Calculated properties

According to B2GP-PLYP-D3(BJ)//ωB97X-D3(BJ), gaseous Mo(iPrCp)⁻ (septet, anion of: (isopropylcyclopentadienyl)molybdenum) (remark: the singlet is spin-contaminated, so the true gap may differ much) has an electronic energy of the singlet relative to the septet of 0.43 eV.